{"compound": "HfZrTiSe6", "space_group": "P3m1", "method": "r2SCAN+D3(BJ)", "ρ [g/cm³]": 6.030, "mean distance to the closest neighbouring atom [Å]": 2.637, "a-axis lattice constant [Å]": 3.701, "c [Å]": 18.37, "average of the 3 shortest interatomic distances from the Se site [Å]": 2.637}
{"compound": "Cd4Zn3Te7", "space_group": "R3m", "method": "DFT (r2SCAN)", "ρ [g/cm³]": 5.646, "mean distance to the closest neighbouring atom [Å]": 2.724, "a-axis lattice constant [Å]": 4.494, "c [Å]": 77.65, "average of the 4 shortest interatomic distances from the Te site [Å]": 2.761}
{"compound": "AcScSeO6", "space_group": "P312", "method": "DFT (r2SCAN)", "ρ [g/cm³]": 5.965, "mean distance to the closest neighbouring atom [Å]": 1.920, "a-axis lattice constant [Å]": 5.227, "c [Å]": 5.258, "average of the 6 shortest interatomic distances from the Se site [Å]": 1.808}
{"compound": "Cd2SnSe2S2", "space_group": "Fmm2", "method": "DFT (r2SCAN)", "ρ [g/cm³]": 4.732, "mean distance to the closest neighbouring atom [Å]": 2.490, "a-axis lattice constant [Å]": 8.404, "length of lattice vector b [Å]": 8.604, "c [Å]": 10.98, "average distance between Se and its 3 nearest neighbours [Å]": 2.619}
{"compound": "Au4Cr", "space_group": "I4/m", "method": "DFT (r2SCAN)", "remark": "not the ground state", "ρ [g/cm³]": 16.29, "mean distance to the closest neighbouring atom [Å]": 2.866, "a-axis lattice constant [Å]": 6.488, "c [Å]": 4.067, "average of the 14 shortest interatomic distances from the Au site [Å]": 3.063}
{"compound": "ZrNb", "space_group": "P4/nmm", "method": "DFT (r2SCAN)", "ρ [g/cm³]": 7.419, "mean distance to the closest neighbouring atom [Å]": 2.901, "a-axis lattice constant [Å]": 3.377, "c [Å]": 7.226, "average of the 13 shortest interatomic distances from the Nb site [Å]": 3.076}
{"compound": "Na2Li2ZrO4", "space_group": "C2/m", "method": "DFT (r2SCAN)", "ρ [g/cm³]": 3.297, "mean distance to the closest neighbouring atom [Å]": 2.046, "a-axis lattice constant [Å]": 10.95, "length of lattice vector b [Å]": 3.225, "c [Å]": 7.769, "lattice angle β of the conventional cell [degrees]": 127.8}
{"compound": "Mg2ZnO3", "space_group": "Immm", "method": "hybrid DFT (HSE06)", "ρ [g/cm³]": 4.247, "mean distance to the closest neighbouring atom [Å]": 1.922, "a-axis lattice constant [Å]": 2.922, "length of lattice vector b [Å]": 3.548, "c [Å]": 12.22, "average of the 7 shortest interatomic distances from the Mg site [Å]": 2.311}